First-principles data

With N12, we obtain for the (110) surface of RuCuZn2 [Fm-3m] (8.3 Å film) (remark: doubtful: the average over energy may be far from the value at the Fermi level itself, and can even change the other way) a density of states within about 0.2 eV of the Fermi level of 0.481 states/eV per atom.

Calculations on a (112̄0)-oriented surface of trigonal Ru₂Co₃Ni [P3m1, No. 156] (3.9 Å slab) with HSE06 (remark: doubtful: the cells may be in different spin or electronic states, so their differences needn't come from the stated change) yield a density of states within about 0.2 eV of the Fermi level of 0.291 states/eV per atom and a spin polarisation near the Fermi level of 6.14 %.

Calculations on ReB2-type RuB₂ with r2SCAN+rVV10 yield a density of states within about 0.2 eV of the Fermi level of 0.355 states/eV per atom.

Calculations on a (110)-oriented surface of tetragonal YScAuAg [P4mm, No. 99] (4.9 Å slab) with r2SCAN+SOC yield a density of states within about 0.2 eV of the Fermi level of 0.750 states/eV per atom.

Calculations on a (100)-oriented surface of tetragonal Zr₄NiGe [I422, No. 97] (9.7 Å slab) with r2SCAN yield a density of states within about 0.2 eV of the Fermi level of 1.166 states/eV per atom.

With HSE06, we obtain for a (110)-oriented surface of tetragonal Ru₂PtCuAl₂ [P4/mmm, No. 123] (4.3 Å slab) (remark: doubtful) a density of states within about 0.2 eV of the Fermi level of 0.418 states/eV per atom.

Calculations on monoclinic FeCo₃Pt [P2₁/m, No. 11] with PBEsol yield a density of states within about 0.2 eV of the Fermi level of 0.971 states/eV per atom, a spin polarisation near the Fermi level of -56.69 % and a largest spin moment on one atom of 2.622 μB.

Calculations on a sheet of orthorhombic TaWS₄ [Pmmn, No. 59] (layer count 2) with HSE06+D3(BJ) yield a density of states within about 0.2 eV of the Fermi level of 0.268 states/eV per atom.